DFT results

We ran transition-state theory on ωB97M-V//r²SCAN+rVV10 on the reaction SiCl4(g) → SiCl3* + Cl* (dissociative adsorption) at two neighbouring atoms of a step's edge (bare C and bare C) on otherwise H-covered 4H-SiC(0001) with bilayer steps (2.62 nm² cell) (remark: r2SCAN+rVV10 missed its lab check on barriers; a spin crossing wasn't calculated) and found that its log10 of the gas-surface reaction rate in s⁻¹ per free site at a reactant gas pressure of 1 Torr and 1100 °C is -2.5, its log10 of the gas-surface reaction rate in s⁻¹ per free site at a reactant gas pressure of 1 Torr and 1350 °C is -1.9, its log10 of the gas-surface reaction rate in s⁻¹ per free site at a reactant gas pressure of 1 Torr and 1600 °C is -1.4, its log10 k$_{ads}$→TS (k in s⁻¹) at 1100 °C is 6.3 and its log10 k$_{ads}$→TS (k in s⁻¹) at 1350 °C is 7.1.
When the etch step (*O)SiF3 + H2(g) → *OH + SiHF3(g) (H2 breaking the last Si-O back bond; once the site has reacted with 2 HF) on amorphous SiO2 with 4.1 OH per nm² (at the Si that starts bonded to F at 1.56, F at 1.57, F at 1.57 and O at 1.60 Å, whose 1.60 Å bond breaks, 1.45 nm² cell) is calculated with transition-state theory on rev-vdW-DF2//r²SCAN+rVV10 (remark: r2SCAN+rVV10 missed its lab check on barriers; one patch of a glass that a learned potential made; one site of one small amorphous model; the surface is metastable, as it has a lower form), the log₁₀[r(1 Torr, 25 °C)/s⁻¹] for reaction from the gas phase (r per free site) is -34.8, the log₁₀[r(1 Torr, 250 °C)/s⁻¹] for reaction from the gas phase (r per free site) is -18.3 and the log₁₀[r(1 Torr, 600 °C)/s⁻¹] for reaction from the gas phase (r per free site) is -9.5.
We ran transition-state theory on r²SCAN+rVV10 on the reaction SiCl4(g) → SiCl3* + Cl* (dissociative adsorption; SiCl3 goes to the Ge atom and Cl to the Si atom) at neighbouring atoms of two dimers in one row (bare Si and bare Ge) on otherwise H-terminated Si(001)-(2×1) (periodic surface cell, 2.36 nm²) (remark: this method missed its lab check on barriers) and found that its log10 of the gas-surface reaction rate in s⁻¹ per free site at a reactant gas pressure of 1 Torr and 400 °C is 0.8, its log10 of the gas-surface reaction rate in s⁻¹ per free site at a reactant gas pressure of 1 Torr and 600 °C is 1.1, its log10 of the gas-surface reaction rate in s⁻¹ per free site at a reactant gas pressure of 1 Torr and 800 °C is 1.3, its log10 of the gas-surface reaction rate in s⁻¹ per free site at a reactant gas pressure of 1 Torr and 1000 °C is 1.5, its log10 k$_{ads}$→TS (k in s⁻¹) at 400 °C is 9.4 and its log10 k$_{ads}$→TS (k in s⁻¹) at 600 °C is 10.1.
When the reaction GeH4(g) + Cl* → H* + GeH3Cl(g) (exchange with a surface group; the two bonds swap partners) at a surface Si atom on Cl/Si(001)-(2×1) with ε∥ = +3.0% (periodic surface cell, 2.51 nm²) is calculated with transition-state theory on ωB97M-V//r²SCAN+rVV10 (remark: not checked against measurements), the log10 of the gas-surface reaction rate in s⁻¹ per free site at a reactant gas pressure of 1 Torr and 400 °C is -7.6, the log10 of the gas-surface reaction rate in s⁻¹ per free site at a reactant gas pressure of 1 Torr and 600 °C is -5.0, the log10 of the gas-surface reaction rate in s⁻¹ per free site at a reactant gas pressure of 1 Torr and 800 °C is -3.4 and the log10 of the gas-surface reaction rate in s⁻¹ per free site at a reactant gas pressure of 1 Torr and 1000 °C is -2.3.
When the reaction N-MoCl4* + N2H4 → N-MoCl3(NHNH2)* + HCl (co-reactant's ligand exchange; following N-H* + MoCl5 → N-MoCl4* + HCl; the grafted Mo is bonded to one N of the surface; one surface proton has also moved) on β-Si$_{3}$N$_{4}$(0001) with mixed NH$_{2}$ (6.0 per nm²) and NH (6.0 per nm²) termination (periodic surface cell, 1.50 nm²) is calculated with transition-state theory on rev-vdW-DF2//r²SCAN+rVV10 (remark: r2SCAN+rVV10 missed its lab check on barriers; a lower path may exist; the products lie above the transition state; the saddle may be that of another motion), the log10 of the gas-surface reaction rate in s⁻¹ per free site at a reactant gas pressure of 1 Torr and 100 °C is 0.1, the log10 of the gas-surface reaction rate in s⁻¹ per free site at a reactant gas pressure of 1 Torr and 200 °C is 0.5, the log10 of the gas-surface reaction rate in s⁻¹ per free site at a reactant gas pressure of 1 Torr and 300 °C is 0.8, the log10 of the gas-surface reaction rate in s⁻¹ per free site at a reactant gas pressure of 1 Torr and 400 °C is 1.0, the log10 k$_{ads}$→TS (k in s⁻¹) at 100 °C is 0.3 and the log10 k$_{ads}$→TS (k in s⁻¹) at 200 °C is 3.1.
We ran transition-state theory on HSE06-D3(BJ)//r²SCAN+rVV10 on the reaction SiHCl3(g) → SiHCl2* + Cl* (dissociative adsorption) at two bonded surface atoms (bare Ge and bare Ge) on H-terminated Ge(110) except at the reaction site (periodic surface cell, 1.36 nm²) (remark: r2SCAN+rVV10 missed its lab check on barriers) and found that its log10 of the gas-surface reaction rate in s⁻¹ per free site at a reactant gas pressure of 1 Torr and 300 °C is 0.5, its log10 of the gas-surface reaction rate in s⁻¹ per free site at a reactant gas pressure of 1 Torr and 400 °C is 0.6, its log10 of the gas-surface reaction rate in s⁻¹ per free site at a reactant gas pressure of 1 Torr and 500 °C is 0.7, its log10 k$_{ads}$→TS (k in s⁻¹) at 300 °C is 7.5, its log10 k$_{ads}$→TS (k in s⁻¹) at 400 °C is 8.1 and its log10 k$_{ads}$→TS (k in s⁻¹) at 500 °C is 8.6.
We ran transition-state theory on r²SCAN+rVV10 on the reaction C2H4(g) → C2H4* (addition to dangling bonds; one C atom bonds to the bare site) at a bare C atom on otherwise H-covered diamond(001)-2×1 (next to an H-covered C atom, in-plane cell area 1.01 nm²) (remark: this method missed its lab check on barriers) and found that its log10 of the gas-surface reaction rate in s⁻¹ per free site at a reactant gas pressure of 1 Torr and 700 °C is 2.5, its log10 of the gas-surface reaction rate in s⁻¹ per free site at a reactant gas pressure of 1 Torr and 900 °C is 2.6 and its log10 of the gas-surface reaction rate in s⁻¹ per free site at a reactant gas pressure of 1 Torr and 1100 °C is 2.7.
We ran transition-state theory on r²SCAN+rVV10 on the ligand transfer F* + BBr3 → Br* + BFBr2, which hands Br to a top Al atom (originally bonded to 5 F) on α-AlF3(01-12) at its fivefold site (1.92 nm² cell) (remark: this method missed its lab check on barriers; a lower path may exist; the products lie above the transition state) and found that its log10 of the rate of passing over the activation barrier in s⁻¹ per available site, gas reactant at 1 Torr, 350 °C is 4.4, its log10 k$_{ads}$→TS (s⁻¹) at 150 °C, adsorbed state as reactant is 6.3, its log10 k$_{ads}$→TS (s⁻¹) at 250 °C, adsorbed state as reactant is 7.6 and its log10 k$_{ads}$→TS (s⁻¹) at 350 °C, adsorbed state as reactant is 8.5.
We ran transition-state theory on ωB97M-V//r²SCAN+rVV10 with a CCSD(T) cluster correction on the reaction Si2H6(g) + H* → SiH3* + SiH4(g) (exchange with a surface group; the molecule's Si atom gives one of its own H atoms to the leaving group, and takes the surface's) at a surface Si atom on H-covered Si0.75Ge0.25(001)-2×1, strained to the lattice of Si (−1.0%) (2.36 nm² cell) (remark: not checked against measurements; one random arrangement of the alloy) and found that its log10 of the gas-surface reaction rate in s⁻¹ per free site at a reactant gas pressure of 1 Torr and 400 °C is -9.7, its log10 of the gas-surface reaction rate in s⁻¹ per free site at a reactant gas pressure of 1 Torr and 600 °C is -6.9, its log10 of the gas-surface reaction rate in s⁻¹ per free site at a reactant gas pressure of 1 Torr and 800 °C is -5.1, its log10 of the gas-surface reaction rate in s⁻¹ per free site at a reactant gas pressure of 1 Torr and 1000 °C is -3.8, its log10 k$_{ads}$→TS (k in s⁻¹) at 400 °C is -2.4 and its log10 k$_{ads}$→TS (k in s⁻¹) at 600 °C is 1.0.
When the ligand transfer O* + SF4 → O-SF3* + F*, which hands F to a top W atom (originally bonded to 5 O) on clean m-WO$_{3}$(001) (1.08 nm^2 surface supercell) is calculated with transition-state theory on ωB97M-V//r²SCAN+rVV10 (remark: not checked against measurements; a higher saddle may lie on the way; a lower path may exist), the log10 of the rate of passing over the activation barrier in s⁻¹ per available site, gas reactant at 1 Torr, 150 °C is -7.8, the log10 of the rate of passing over the activation barrier in s⁻¹ per available site, gas reactant at 1 Torr, 250 °C is -6.3, the log10 of the rate of passing over the activation barrier in s⁻¹ per available site, gas reactant at 1 Torr, 350 °C is -5.2, the log10 k$_{ads}$→TS (s⁻¹) at 150 °C, adsorbed state as reactant is -6.2, the log10 k$_{ads}$→TS (s⁻¹) at 250 °C, adsorbed state as reactant is -2.7 and the log10 k$_{ads}$→TS (s⁻¹) at 350 °C, adsorbed state as reactant is -0.3.